antiperovskite HgMn₃N (space group Pm3̄m)
functional: DFT-LDA
remark: not the ground state; doubtful
volume: 11.1 Å³/atom